Computed values

Ca2AuCuP2 (P-6m2); DFT (LDA); electronic density of states near the Fermi level (within about 0.2 eV): 0.216 states/eV per atom